Q: What does DFT-PBEsol give for lithium ozonide in Imm2?
A: The electronic density of states near the Fermi level (within about 0.2 eV) is 0.188 states/eV per atom and the average Fermi velocity is 3.539 10⁵ m/s.

Q: What does DFT-PBEsol give for AlNi12As3 in P4/mmm?
A: The electronic density of states near the Fermi level (within about 0.4 eV) is 0.766 states/eV per atom, the VRH shear modulus G is 85.29 GPa, the Hill-averaged Young's modulus is 225.3 GPa, the single-crystal elastic constant C11 is 301.8 GPa, the single-crystal elastic constant C12 is 163.5 GPa and the single-crystal elastic constant C13 is 165.6 GPa.

Task: estimate the r2SCAN+rVV10 result for a sheet of TiMn2S6 in C2/m (1 layer).
Answer: average nearest-neighbor distance 2.346 angstrom, thickness t measured between outermost atomic centres 2.805 angstrom, a-axis length 3.369 angstrom and b 17.37 angstrom

Q: What does mBEEF give for the point defect Fe(Ni) in nickel stannate in R3c (1/8 substitution) (remark: doubtful: it includes the strain energy of another functional's geometry)?
A: The substitution energy is 0.15 eV.

Q: What does DFT-HSE06 give for the neutral point defect Sb(i) in Al3In3P4Sb2 in P1 (pure-element reservoirs, 48-atom supercell) (remark: doubtful: it includes the strain energy of another functional's geometry)?
A: The formation energy E_f is 2.88 eV.

Task: estimate the DFT-PBEsol result for Au2KRb in Amm2 (remark: without LO-TO splitting).
Answer: highest-frequency Γ mode without LO–TO splitting 112 cm⁻¹

Task: estimate the PBEsol+SOC result for Pt3Al in Pm-3m.
Answer: electronic density of states near the Fermi level (within about 0.4 eV) 0.614 states/eV per atom

Task: estimate the DFT-r2SCAN result for the neutral point defect At(i) in CoSrO6At in P312 (27 atoms/cell).
Answer: theoretical largest gap near E_F 0.277 eV and theoretical electronic gap between occupied and empty levels 0.000 eV

Task: estimate the mBEEF result for AgK5O2Cl2 in Cmmm.
Answer: theoretical largest gap near E_F 2.555 eV and theoretical electronic gap between occupied and empty levels 2.555 eV

Q: What does DFT-r2SCAN give for a SnSr2S3(001) slab in C2/c (7.9 Å thick film)?
A: The specific surface energy is 0.44 J m⁻².

Task: estimate the DFT-PBEsol result for the point defect Sb(Cu) (site 1 of 2) in enargite Cu3AsS4 (1/12 substitution).
Answer: substitution energy 1.55 eV

Task: estimate the SG4 result for Sr4Pd3Au5Sn2Ge6 in Fmm2 (remark: doubtful: it includes the strain energy of another functional's geometry).
Answer: formation energy referenced to the P-4m2 phases of Sr2Pd4SnGe3 and Sr2Au4SnGe3 2.400 meV/atom

Q: What does DFT-r2SCAN give for Ag substituting for Rh in Rh2NiSn in Fm-3m (1 in 16) (remark: doubtful: the average over energy may be far from the value at the Fermi level itself, and can even change the other way)?
A: The spin polarisation in the vicinity of the Fermi level is -55.19 %.

Q: What does r2SCAN+SOC give for the point defect P(As) in Pd7MgAs2Te2 in I4/mmm (1/4 substitution)?
A: The electronic density of states near the Fermi level (within about 0.4 eV) is 0.393 states/eV per atom.

Task: estimate the MACE-MPA-0 (machine-learned potential) result for Pb3SnZn2Rh8Fe2 in I4/mmm.
Answer: VRH shear modulus G 36.35 GPa, Hill-averaged Young's modulus 101.2 GPa, maximum zone-centre vibrational frequency of the computational cell 191.9 cm⁻¹, formation energy referenced to the P4/mmm phases of FeRh4ZnPb2 and FeRh4ZnSn2 6.475 meV/atom, ν_H 0.392 and speed of sound (longitudinal, polycrystalline) 4.170 km s⁻¹

Task: estimate the mBEEF result for a Ga4Nb2Ti(101) slab in I4/mmm (12.6 Å thick film) (remark: doubtful: it includes the strain energy of another functional's geometry).
Answer: specific surface energy 1.66 J m⁻²

Q: What does DFT-r2SCAN give for the point defect Mg(In) (5-fold site) in In2Cd3O6 in R3m (1/6 substitution) (remark: doubtful: the moment doesn't fit the electron count, so bands are partly filled on this k-mesh)?
A: The cell spin magnetic moment is 0.646 μB and the largest single-site spin moment (m_max) is 0.164 μB.

Q: What does DFT-r2SCAN give for Ge substituting for Ti in LiNbO3-type MgTiO3 in R3c (1 in 8)?
A: The substitution energy is 4.76 eV.

Task: estimate the rMS-RPBEl result for As substituting for Se (site 1 of 5) in TaW3Se5Te3 in P3m1 (1 in 15).
Answer: electronic density of states near the Fermi level (within about 0.4 eV) 0.371 states/eV per atom

Task: estimate the DFT-PBEsol result for the neutral point defect H(i) in SnPb4S4Se in C2/m (30 atoms/cell).
Answer: theoretical electronic gap between occupied and empty levels 0.000 eV

Task: estimate the DFT-HSE06 result for a FeCo(110) slab in Pm-3m (5.9 Å thick film) (remark: doubtful: it includes the strain energy of another functional's geometry).
Answer: specific surface energy 2.65 J m⁻²

Task: estimate the DFT-HSE06 result for a calcium nitride(10-11) slab in P-3m1 (17.8 Å thick film).
Answer: E_vac − E_VBM 2.82 eV

Q: What does BEEF-vdW give for the point defect Br(Se) (site 1 of 4) in In2Zn3Se6 in R3 (1/18 substitution)?
A: The substitution energy is 0.60 eV.

Q: What does DFT-PBEsol give for the point defect Sr(K) in AlNaK2P2 in Ibam (1/8 substitution) (remark: doubtful: the moment doesn't fit the electron count, so bands are partly filled on this k-mesh)?
A: The cell spin magnetic moment is 0.777 μB and the largest single-site spin moment (m_max) is 0.064 μB.

Q: What does DFT-PBEsol give for an InPt2Ba(10-10) slab in P6_3/mmc (4.0 Å thick film)?
A: The electron work function is 2.59 eV.

Q: What does PBEsol+DMFT give for the point defect Cr(V) in V2HfSr3O9 in P-3m1 (1/4 substitution)?
A: The largest persistent d-electron local moment in the paramagnet is 2.859 μB and the highest instantaneous on-site magnetic moment of the d electrons is 3.039 μB.

Q: What does DFT-r2SCAN give for the point defect Fe(Ni) in InNi4Y in F-43m (1/16 substitution)?
A: The electronic density of states near the Fermi level (within about 0.4 eV) is 0.730 states/eV per atom, the spin polarisation in the vicinity of the Fermi level is -10.29 % and the largest single-site spin moment (m_max) is 2.942 μB.

Q: What does DFT-HSE06 give for an AlZnPdRh(110) slab in P4mm (6.4 Å thick film) (remark: doubtful: it includes the strain energy of another functional's geometry)?
A: The specific surface energy is 1.65 J m⁻².

Task: estimate the DFT-r2SCAN result for Ag3CrSe4 in P-43m.
Answer: electronic density of states near the Fermi level (within about 0.4 eV) 0.543 states/eV per atom, spin polarisation in the vicinity of the Fermi level 35.12 % and largest single-site spin moment (m_max) 2.135 μB

Task: estimate the OFR2 result for a neutral Cu-on-Al antisite in Zr3PdCu2Al3 in P31m (27-atom cell, from the pure elements) (remark: doubtful: it includes the strain energy of another functional's geometry).
Answer: formation energy E_f 1.29 eV

Q: What does DFT (LDA) give for Mo6SrPS7 in P1 (mid pair) (remark: doubtful: it includes the strain energy of another functional's geometry)?
A: The E(pair) − E(isolated defects) is -0.942 eV.

Task: estimate the vdW-DF-cx result for a sheet of PbFI in P4/nmm (2 layers).
Answer: theoretical bandgap energy 1.91 eV